rev-vdW-DF2//r2SCAN+rVV10 run on α-cristobalite SiO2(101) with 4.9 single silanols per nm², etch step (*O)SnF3 + HF(g) → *OH + SnF4(g) (HF breaking the last Sn-O back bond; once the site has reacted with 2 HF; Sn in place of the reacting Si atom; the site also has a dative bond to *OH), 1.63 nm² cell (remark: r2SCAN+rVV10 missed its lab check on barriers) finished: barrier height ΔE‡ above the adsorbed pre-reaction complex = 0.80 eV, transition-state energy relative to the separated reactants = 0.19 eV, ΔE‡_rev (from an intermediate) = 0.27 eV, largest forward energy span between any two states of the reaction profile, including desorption = 1.42 eV
rev-vdW-DF2//r2SCAN+rVV10 run on Si(111) covered by 1 ML H (one per top Si atom), etch step Cl2(g) → Cl (on a further Si) + Cl (on a further Si), with the surface's Si-Si and Si-Si parted, and Si-H formed (the first reaction of Cl2 near the Ge-Si back bond of (*Si)GeCl3), 1.15 nm² supercell (remark: r2SCAN+rVV10 missed its lab check on barriers; another bond may react more easily) finished: barrier height measured from the adsorbed state = 0.54 eV, transition-state energy relative to the separated reactants = 0.27 eV, transition-state energy relative to the final state, E_TS − E_FS = 1.06 eV, largest cumulative energy rise between any state and a later one on the reaction pathway = 0.54 eV
r2SCAN+rVV10 run on otherwise Cl-covered Ge(001)-2×1, reaction SnH4(g) → SnH3* + H* (dissociative adsorption) at the two atoms of one dimer (bare Ge and bare Ge), 2.56 nm² cell (remark: this method missed its lab check on barriers) finished: ΔE‡ (from the adsorbed state) = 0.21 eV, transition-state energy relative to the separated reactants = -0.71 eV, reverse barrier height E_b,rev = 1.44 eV